Calculated properties

An In atom (bonded to 5 O; 2.29 Å from the defect) at an O vacancy (charge +2; the missing O was bonded to 4 In; nearest metals In at 2.3 Å, In at 2.5 Å, In at 2.6 Å, In at 2.7 Å and Zn at 3.2 Å) in amorphous ternary oxide containing indium and zinc in a mole ratio of 5 to 1 was studied in LAK on r2SCAN geometries (remark: such values missed their lab check, which had only other elements; a learned potential made the glass), where its quadrupole coupling constant C_Q of ¹¹⁵In equals 307 MHz.

An In atom (with a share of the trapped electrons; neighbours O at 2.07, 2.30 and 2.56 Å; H at 2.07 Å; nearest metal In at 2.84 Å; 1.93 Å from the defect) at an O vacancy holding one H (charge -1; as H on metal; the missing O was bonded to 2 In and 1 Zn; nearest metals In at 1.9 Å, In at 2.0 Å, In at 2.6 Å, Ga at 3.2 Å and Ga at 3.3 Å) in amorphous InGaZnO4 cooled from the melt at 270 K/ps was studied in HSE06 on r2SCAN geometries (remark: such values missed their lab check, which had only other elements; a learned potential made the glass; metals trap two of the electrons, and in HSE06 such forms are almost never as stable as charge +1; includes a lasting rearrangement of the glass), where its quadrupole coupling constant C_Q of ¹¹⁵In equals -505 MHz and its quadrupolar asymmetry parameter ηQ equals 0.17.

C on O's site next to F on O's site in HfZrO4 (space group Pc) (polar orthorhombic phase, Hf and Zr in alternate (001) planes, charge +1, on the O site with 2 Zr at 2.04 to 2.16 Å and 1 Hf at 2.13 Å and the O site with 2 Hf at 2.04 to 2.13 Å and 1 Zr at 2.17 Å, atom: C with 1 O at 1.60 Å, 2 Zr at 2.15 to 2.17 Å and 2 Hf at 2.28 to 2.77 Å, part of the defect) was studied in PBEsol ΔSCF on r2SCAN geometries (remark: such values missed their lab check), where its C 1s core-level binding energy shift relative to substitutional C on the O site in charge state -2 equals 2.59 eV.

B at a (10-12)[1-210] STGB in hcp Ru (interstitial, 2.92 solute atoms per nm²) was studied in r2SCAN + Landauer transport (remark: this method missed its lab check on pure metals' clean boundaries; may not be converged), where its solute-induced increase in specific grain boundary resistance equals 0.002 fΩ m², its specific resistance equals 0.546 fΩ m², its mean probability of electron backscattering at the interface equals 48.7 % and its G/A (Landauer) equals 0.8916 ×10¹⁵ S/m².

3 H added to a Ga vacancy near the interface of a-HfO2 deposited on a-InGa3Zn2O8 (3.0 Å into the amorphous InGa3Zn2O8 from interface 1) was studied in HISS (remark: one site in one model; includes a wider rearrangement of the stack; the same calculation in HSE06 missed its lab check), where its (+3/0) charge transition level above the VBM of amorphous InGa3Zn2O8 equals 2.11 eV.

an extra Be atom in amorphous SiO2 (charge +1, mean over cells' lowest sites) was studied in r2SCAN meta-GGA (remark: this method missed its lab check; a learned potential made the glass; charge or spin leaves the guest in some cells), where its distance between Be and the closest atom equals 1.45 angstrom.

Within HSE06 ΔSCF on r2SCAN+rVV10 geometries, a Si atom (bonded to 4 O, and to O of the surface) of intact adsorbed Si(OEt)4 on a-HfO2 (6.7 OH/nm²) (coverage 0.84 per nm²) (remark: its lab check passed, but had no case like this; one small patch, and a learned potential made the glass; a bond of the surface opens) is found to have a Si 2p3/2 BE (vs. E_vac of the adsorbate-free surface, one-point calibration to experiment) of 107.68 eV.

The reaction Ga(CH3COO)2* + F* + CH3COOH(g) → Ga(CH3COO)3* + HF(g) at a top Ga atom (originally bonded to 3 F and 2 O) on fluorinated beta-Ga2O3(010), 11.6 F/nm² (1.37 nm² cell) was studied in r2SCAN+rVV10 (remark: not checked against measurements; a state may be metastable; the surface is metastable, as it has a lower form), where its ΔE_rxn for the ligand-uptake step equals 0.26 eV.

An In atom (in C2H8HfInO3; bonded to 2 C and 2 O) of the adsorbed product of the step Hf-O-H* + InMe3 → Hf-O-InMe2* + CH4 (earlier: HfCl4 binds at O-H and loses Cl as HCl, then H2O replaces the grafted group's Cl with OH, releasing HCl (three times)) on low-cristobalite SiO2 (101) facet terminated by single silanols at 4.9/nm² (coverage 0.61 per nm²) was studied in r2SCAN ΔSCF on r2SCAN+rVV10 geometries (remark: not checked against measurements; the product may have lower forms), where its binding-energy shift ΔEB of the In 3d5/2 peak from In with 3 C neighbours in trimethylindium vapour equals 0.06 eV, its initial-state part of the In 3d5/2 shift (relative to In bonded to 3 C in gaseous InMe3) equals 0.68 eV and its final-state (screening) part of the In 3d5/2 shift (relative to In bonded to 3 C in gaseous InMe3) equals -0.62 eV.

the aqueous cleavage of the Ge-Ge bond of Ge(SiH3)2(OH)-GeH3 (a cluster model of SiGe) by HF (3 further explicit waters, etchant at 1 mol/L, an alternative to the lowest path found, direct path with no adduct) was studied in r2SCAN-D4/SMD//B3LYP-D4 (remark: this method missed its lab check; ωB97M-V's barriers for Ge and SiGe are far above those from measured etch rates), where its activation free energy at 25 °C (largest rise from the reactants or any earlier minimum) equals 135.1 kJ/mol.

Within HSE06 hybrid DFT, Ge on Al's site next to interstitial H in alpha-Al2O3 (space group R-3c) (charge -1, spin 1/2, about C3 symmetry, nucleus: Al with 6 O at 1.90 to 1.93 Å, 2.99 Å from the atom with the most spin) is found to have a ²⁷Al CQ of 1.50 MHz, an electric field gradient asymmetry parameter of 0.00, a site spin magnetisation (Voronoi-cell integration) of -0.002 electrons, an atomic p spin population ρp (PAW sphere) of -0.001 electrons and a d-orbital spin population in the atom's PAW sphere of -0.001 electrons.

Within r2SCAN meta-GGA, a Re substitutional (Re_{Si}) in Si (net spin 1 μB at charge 0 and 0 μB at charge -1) (remark: such barriers missed their lab check, and real ones can be far lower) is found to have a ΔEb for electron capture, q = 0 (classical, from potential energy curves along the configuration coordinate) of 1.40 eV, an electron capture barrier from Marcus theory (initial charge state 0) of 1.50 eV and a non-radiative hole-capture barrier by Marcus theory, starting from charge state -1 of 0.15 eV.

Sn replacing Ti (Sn_{Ti}) in AlTiN2 (space group I4_1/amd, #141) (an ordered alloy) was studied in r2SCAN meta-GGA, where its QTAIM atomic charge q(Sn) equals 2.27 e, its atomic magnetic moment of tin equals 0.01 μ_B, its V_rel equals 6.5 Å^3 and its shortest Sn-N interatomic distance equals 2.10 angstrom.

MoOI adsorbed on Mo(111) was studied in rev-vdW-DF2 (remark: this method missed its lab check), where its chemisorption or physisorption energy (negative if bound) equals -7.36 eV and its reaction energy to form it from solid molybdenum and gaseous HI, H2O and H2 equals -3.92 eV.

Within RPBE//rev-vdW-DF2, the surface dissociation step CH2C* + * → CHC* + H* on Ni/Si-terminated NiSi(111) is found to have an activation energy from the adsorbed reactant of 1.65 eV.

Within CCSD(T)//ωB97X-D3(BJ), gaseous Te(SiMe3) (name: (trimethylsilyl)tellurium) (remark: not checked against measurements) is found to have a vertical ionization energy of 8.17 eV, an adiabatic ionization energy (AIE) of 7.94 eV, a VEA of 2.07 eV, an electron affinity E(optimized neutral) − E(optimized anion) of 2.23 eV and a VDE (anion) of 2.40 eV.

Al/Ru-terminated RuAl(110) with one Al atom 4.2 Å below the surface replaced by Cl was studied in rev-vdW-DF2, where its z(Cl) − z(top atoms of clean surface) equals -4.22 angstrom, its off-site displacement of Cl equals 0.34 angstrom, its minimum Cl–Ru interatomic distance equals 2.36 angstrom, its minimum Cl–Al interatomic distance equals 2.78 angstrom, its AIM atomic charge q_Cl equals -0.45 e and its maximum host-atom displacement equals 0.13 angstrom.

An O atom (bonded to 1 In and 3 Zn; 2.77 Å from the defect) at an O vacancy holding one H (charge -1; as H on metal; the missing O was bonded to 1 In and 3 Zn; nearest metals Zn at 1.5 Å, Zn at 1.7 Å, Zn at 1.8 Å, Zn at 2.6 Å and Zn at 2.9 Å) in amorphous ternary oxide containing indium and zinc in a mole ratio of 1 to 3 was studied in r2SCAN meta-GGA (remark: not checked against measurements; a learned potential made the glass; metals trap two of the electrons, and in HSE06 such forms are almost never as stable as charge +1; without the cell's charged background, about 0.2 eV higher per unit of positive charge; with the core hole its sign may differ), where its initial-state O 1s core-level shift (CLS) from the mean O binding energy in the defect-free film equals -0.05 eV and its initial-state ΔBE(O 1s) vs. the same atom without the defect equals -0.07 eV.

Within rev-vdW-DF2, a bilayer of MoSSe (S-Mo-Se from the bottom) on WSe2 midway between AbA BaB and AbA CbC stacking (sites lettered from the bottom, anions in capitals, strained to a common lattice) (remark: not checked against measurements) is found to have a ΔV (top vacuum − bottom vacuum) of 602.2 mV.

Within rev-vdW-DF2, the surface dissociation step Ti(NH3)Br2* + * → Ti(NH2)Br2* + H* on N/Ti-terminated TiN(100) (remark: this method missed its lab check) is found to have an activation energy from the adsorbed reactant of 0.59 eV.

Within ωB97M-V//ωB97X-D3(BJ), the gas-phase dissociative ionization e⁻ + NHiPr → iPr + NH⁺ + 2 e⁻ (parent molecule: isopropylaminyl radical) (remark: not checked against measurements; a ground state's spin is unsure) is found to have an Eth (thermochemical, 0 K) of 16.76 eV.

the dipolar dissociation (DD) channel e⁻ + AsFBr → Br⁻ + [AsF]⁺ + e⁻ (gas phase) was studied in B2GP-PLYP-D3(BJ)//ωB97X-D3(BJ) (remark: not checked against measurements), where its Eth (thermochemical, 0 K) equals 8.75 eV.

Y on Li's site in ferroelectric LiNbO3 (space group R3c) was studied in HSE06 hybrid DFT, where its nearest-neighbour distance dNN of Y (neighbour: O), charge +2 equals 2.16 angstrom, its yttrium displacement from the lattice site in the +2 charge state equals 0.31 angstrom, its nearest-neighbour distance dNN of Y (neighbour: O), charge +1 equals 2.15 angstrom and its yttrium displacement from the lattice site in the +1 charge state equals 0.26 angstrom.

Within LC-ωPBE-D3(BJ)/SMD//B3LYP-D4, the aqueous cleavage of the Zn-O bond of Zn(OH)(H2O)2-OSn(OH)3 (a cluster model of an oxide of In, Ga, Zn or Sn, such as IGZO or ITO) by HF with H3O⁺ (3 further explicit waters, etchant at 1 mol/L, its parts already together, a path on which the metal first binds the new group) (remark: this method missed its lab check; includes the metal's uptake of water; the metal may hold too few waters; forms with a further bridge, which can be much lower, were left out) is found to have a ΔGRC relative to isolated reactants (T = 25 °C) of -112.5 kJ/mol, a relative Gibbs energy of TS1 (Zn-F formation, 25 °C, separated reactants taken as zero) of -105.1 kJ/mol, a relative free energy ΔG of IM1 at 25 °C (bond still intact, new ligand other than water at the metal centre, separated reactants taken as zero) of -122.8 kJ/mol, a Gibbs free energy of the second transition state (H transfer) relative to the separated reactants at 25 °C of -105.8 kJ/mol, a G(INT2) − G(separated reactants) at 25 °C (bond intact, new non-aqua ligand on the metal) of -119.0 kJ/mol and a relative Gibbs energy of the post-reaction complex (25 °C, separated reactants as zero) of -112.1 kJ/mol.

Within HSE06 hybrid DFT, Na replacing Ta (Na_{Ta}) in ferroelectric TaLiO3 (with the pure elements as reservoirs) (remark: a hybrid suits this metal reservoir poorly; not checked against measurements) is found to have an energy of defect formation with the Fermi level at the gap centre of 9.06 eV, a most stable charge state with the Fermi level at midgap of -4 e, a formation energy at the VBM for charge state -1 of 14.50 eV, a formation energy at the VBM for charge state -2 of 16.27 eV and a formation energy at the VBM for charge state -4 of 20.04 eV.

Within RPBE//rev-vdW-DF2, O overlayer of adatoms on Si-terminated NbSi2(10-12) (1.53 nm² cell) (remark: not checked against measurements) is found to have an average formation energy per adsorbate at a coverage of 0.7 nm⁻², relative to gas-phase O2 of -3.34 eV.

the fifth transition state in the aqueous cleavage of the Si-N bond of Si(NH2)3-NHSi(CH3)3 (a cluster model of SiCN) by H3PO4 (3 further explicit waters, etchant at 1 mol/L, associative path; at this point: H transfer) was studied in B3LYP-D4/C-PCM, where its Si–N_LG distance (LG: leaving group) equals 1.713 angstrom and its magnitude of the imaginary wavenumber equals 859 cm⁻¹.

Ge-doped polar orthorhombic Hf0.5Zr0.5O2 (Pca2₁) with Ge on 6.25% of cation sites ((111) film at 0% biaxial strain, one quasi-random Hf15Zr15Ge2O64 cell, lowest unconstrained path found for polarization reversal in 32 formula units) was studied in r2SCAN meta-GGA (remark: not checked against measurements; the saddle is unconfirmed), where its energy barrier to polarisation reversal, ΔEb equals 14.9 meV per formula unit.

the gas-phase reaction GeF4(SMe2) → GeF4 + Me2S was studied in a collision-limit estimate on CCSD(T)//PBE0-D3(BJ) (remark: not checked against measurements; at the collision or kT/h limit), where its upper bound on log10(k∞/s⁻¹) at 200 °C equals 13.0 and its upper bound on log10(k∞/s⁻¹) at 300 °C equals 13.1.

Within DFT-LDA, Pca2₁ ZrO2 with 3.12% La on cation sites and 1.56% Cl on anion sites (stress-free, one quasi-random Zr31LaO63Cl cell) (remark: not checked against measurements) is found to have a mean optical dielectric constant of 5.52.

Within ωB97M-V//PBE0-D3(BJ), the gas-phase reaction AlH(N(CH3)2)2 → Al(N(CH3)2)2 + H (remark: not checked against measurements) is found to have a molar reaction enthalpy at 298 K of 375.5 kJ/mol.

Within r2SCAN+rVV10, Ru3 cluster adsorbed on monolayer WSe2 (lowest flat-lying form) (remark: the flat form isn't level) is found to have a shortest Ru-Ru distance in the cluster of 2.22 angstrom, a nearest-neighbor distance to a surface Se atom of 2.29 angstrom, a Bader charge transfer from the cluster to the support (positive when the cluster loses electrons) of 0.31 e, a total Hirshfeld spin moment of the cluster of 3.7 μ_B and a metal–support adhesion energy of the whole cluster, with the free cluster held in its adsorbed shape (positive if bound) of 2.56 eV.